First-principles data

Crystal	Space group	Theory	Atomic volume [Å³ per atom]
AuAlSe2	R3m	PET-OMat-S (machine-learned potential)	26.7